DFT results

Task: estimate the scalar-relativistic r²SCAN result for an isolated pair of neutral Nb and Bi atoms (lowest electronic state found, head-on collision, by centre-of-mass energy) (remark: not checked against measurements).
Answer: r_min at 1000 eV 0.747 Å and r_min at 3000 eV 0.544 Å

Q: What does r²SCAN on r²SCAN+rVV10 geometries give for a Hf atom (in C13H17Hf; bonded to 11 C, and to O of the surface) of the adsorbed product of the step O-H* + Hf(MeCp)2Me(OMe) → O-Hf(MeCp)2Me* + MeOH on OH-terminated α-cristobalite SiO2(101) bearing 4.9 single Si–OH groups per square nanometer (areal coverage of 0.61 per square nanometer) (remark: the product may have lower forms)?
A: The ground-state Bader charge of Hf is 2.22 e, the Bader charge on Hf in the core-hole state, including the charge of the hole is 2.13 e and the screening electrons gained by the adsorbate with the core hole (Bader count, which overstates charge transfer) is 0.17.